{"compound": "SrGaAs", "space_group": "P3m1", "method": "BEEF-vdW", "average volume per atom [Å^3/atom]": 27.4}